Pb2NbSnO6 (space group P4/mmm)
functional: PBE
mean density of states in a window of roughly ±0.2 eV centred on EF: 0.306 states/eV per atom

Pd₂SeTe (space group #187), +2% (112̄0) biaxial strain, out-of-plane dimension fixed
functional: PBE
mean density of states in a window of roughly ±0.2 eV centred on EF: 0.570 states/eV per atom
E_strained − E_unstrained: 10.32 meV atom⁻¹
mean biaxial stress (tension positive): 3.850 GPa

Ga₄S₃Te₃ (space group #71), at 2 gigapascals
functional: r2SCAN+rVV10
mean density of states in a window of roughly ±0.2 eV centred on EF: 0.336 states/eV per atom

SnGe₃ (space group #156), (112̄0) biaxial strain, ε = +1%
functional: r2SCAN
mean density of states in a window of roughly ±0.2 eV centred on EF: 0.049 states/eV per atom
E_strained − E_unstrained: 1.963 meV atom⁻¹
mean biaxial stress (tension positive): 1.372 GPa

CeFeIrP₂ (space group #119), lattice parameters set to CeFeCoP₂ values
functional: PBE
remark: doubtful
mean density of states in a window of roughly ±0.2 eV centred on EF: 1.128 states/eV per atom

Sc₃Ta₃Al₂N₂ (space group #38), uniaxial [100] strain of +3%
functional: PBE
mean density of states in a window of roughly ±0.2 eV centred on EF: 0.646 states/eV per atom

Ca₂P (space group #166)
functional: LDA
mean density of states in a window of roughly ±0.2 eV centred on EF: 0.655 states/eV per atom
Fermi velocity averaged over the Fermi surface: 2.755 10⁵ m/s
unscreened plasma energy averaged over polarisation directions: 2.280 eV
in-plane Drude plasma frequency: 2.509 eV
Drude plasma energy ħω_p along the c axis: 1.733 eV
direction-averaged resistivity scaling figure of merit (ρ0λ): 32.61 10⁻¹⁶ Ω m²

ZrTiN₂ (space group #123), uniaxial [001] strain of +1%
functional: PBE
mean density of states in a window of roughly ±0.2 eV centred on EF: 0.436 states/eV per atom
E_strained − E_unstrained: 1.429 meV atom⁻¹
σ_uniaxial (tensile > 0): 4.423 GPa

Bi (space group #51), P2/m before relaxation
functional: PBEsol
remark: doubtful
mean density of states in a window of roughly ±0.2 eV centred on EF: 0.531 states/eV per atom

TaRuRhCo (space group #47), uniaxial [010] strain of +3%
functional: r2SCAN
mean density of states in a window of roughly ±0.2 eV centred on EF: 0.833 states/eV per atom
Fermi velocity averaged over the Fermi surface: 3.944 10⁵ m/s

Sc₂V₂GeSi (space group #99), uniaxial [100] strain of +2%
functional: LDA
mean density of states in a window of roughly ±0.2 eV centred on EF: 1.085 states/eV per atom
highest spin moment of any atom: 0.000 μ_B

ZrTi₂MoN₄ (space group #160), at 1.5 gigapascals
functional: PBE
mean density of states in a window of roughly ±0.2 eV centred on EF: 0.461 states/eV per atom

IrAgCu (space group #156), lattice parameters set to CoAgCu values
functional: RPBE
mean density of states in a window of roughly ±0.2 eV centred on EF: 0.665 states/eV per atom

FePtNi (space group #156), (0001) biaxial strain, ε = +2%
functional: PBEsol
mean density of states in a window of roughly ±0.2 eV centred on EF: 0.910 states/eV per atom
Fermi velocity averaged over the Fermi surface: 3.795 10⁵ m/s
spin polarization around the Fermi energy: -59.85 %
highest spin moment of any atom: 2.847 μ_B
E_strained − E_unstrained: 12.94 meV atom⁻¹
mean biaxial stress (tension positive): 8.313 GPa

BaPd₂PAs (space group #123), (001) biaxial strain, ε = +2%
functional: PBEsol
remark: doubtful
mean density of states in a window of roughly ±0.2 eV centred on EF: 0.363 states/eV per atom

PdNi (space group #164)
functional: PBE
mean density of states in a window of roughly ±0.2 eV centred on EF: 1.909 states/eV per atom
Fermi velocity averaged over the Fermi surface: 2.086 10⁵ m/s
spin polarization around the Fermi energy: -74.40 %
highest spin moment of any atom: 0.827 μ_B

TiNbN2 (space group C2/m), +1.5% uniaxial strain along [010]
functional: AM05
mean density of states in a window of roughly ±0.2 eV centred on EF: 0.399 states/eV per atom
E_strained − E_unstrained: 2.663 meV atom⁻¹
σ_uniaxial (tensile > 0): 5.743 GPa

ZnB2CSi (space group Pmn21)
functional: PBEsol
mean density of states in a window of roughly ±0.2 eV centred on EF: 0.112 states/eV per atom

CuFeH4 (space group Cmmm)
functional: PBEsol
mean density of states in a window of roughly ±0.2 eV centred on EF: 0.431 states/eV per atom
spin polarization around the Fermi energy: -65.45 %
highest spin moment of any atom: 1.546 μ_B

CuSe (space group P4/nmm), -0.75% uniaxial strain along [100]
functional: PBE+D3(BJ)
mean density of states in a window of roughly ±0.2 eV centred on EF: 0.677 states/eV per atom
Fermi velocity averaged over the Fermi surface: 4.762 10⁵ m/s
E_strained − E_unstrained: 0.257 meV atom⁻¹
σ_uniaxial (tensile > 0): -0.472 GPa

Hf₅C₄N (space group #166), +3.6% (0001) biaxial strain, out-of-plane dimension fixed
functional: PBEsol
mean density of states in a window of roughly ±0.2 eV centred on EF: 0.151 states/eV per atom
E_strained − E_unstrained: 57.67 meV atom⁻¹
mean biaxial stress (tension positive): 19.84 GPa

ZrTiSi₄ (space group #38), (001) biaxial strain, ε = +2.4%
functional: PBEsol
mean density of states in a window of roughly ±0.2 eV centred on EF: 0.269 states/eV per atom
E_strained − E_unstrained: 16.76 meV atom⁻¹
mean biaxial stress (tension positive): 7.057 GPa

Pb₂TeS (space group #74)
functional: WC
remark: doubtful
mean density of states in a window of roughly ±0.2 eV centred on EF: 0.224 states/eV per atom

PtHgPb₄ (space group #97)
functional: PBEsol
mean density of states in a window of roughly ±0.2 eV centred on EF: 0.389 states/eV per atom